First-principles data

At the r2SCAN level, a Zn atom (with a share of the trapped electrons; neighbours O at 2.02, 2.04 and 2.13 Å; nearest metal In at 2.61 Å; 1.7 Å from the defect) at an O vacancy holding one H (charge -1; as H on metal; the missing O was bonded to 3 In and 1 Zn; nearest metals Zn at 1.7 Å, In at 2.0 Å, In at 2.3 Å, In at 2.3 Å and Zn at 3.0 Å) in amorphous InGaZnO4 (remark: not checked against measurements; a learned potential made the glass; it may ionize in a larger cell; metals trap two of the electrons, and in HSE06 such forms are almost never as stable as charge +1; without the cell's charged background, about 0.2 eV higher per unit of positive charge; with the core hole its sign may differ) shows an initial-state Zn 1s core-level shift (CLS) from the mean Zn binding energy in the defect-free film of 0.62 eV and an initial-state Zn 1s core-level binding energy shift relative to the same atom in the defect-free structure of 0.39 eV.